DFT results

compound  space group  theory  theoretical largest gap near EF [eV]  theoretical energy separation between the highest filled and lowest empty states [eV]
Mo4S3Te5  Cm  HSE06 hybrid DFT  0.985  0.985